Simulation summary

GGA-PBEsol run on Ni6Al5Ge (Cmmm) finished: density of states within about 0.4 eV of the Fermi level = 0.400 states/eV per atom, shear modulus (Hill average) = 69.63 GPa, Young's modulus (Hill average) = 184.4 GPa, Poisson's ratio (Hill average) = 0.324, longitudinal speed of sound in a polycrystal = 6.372 km/s, transverse speed of sound in a polycrystal = 3.252 km/s
HSE06 run on Ca₂CrP₃ (P-1, #2), -2% (001) biaxial strain finished: volume = 19.8 Å³ per atom
r²SCAN run on ordered Ge₀.₅Si₃.₅C (R3m, #160), -1% (11-20) biaxial strain finished: density of states within about 0.2 eV of the Fermi level = 0.066 states/eV per atom, energy relative to the unstrained cell = 2.882 meV/atom, mean in-plane stress, positive in tension = -2.791 GPa
r²SCAN run on InGaWO₆ (P-31c, #163), uniaxial [0001] strain of -1% finished: energy relative to the unstrained cell = 0.663 meV/atom, uniaxial stress, positive in tension = -1.587 GPa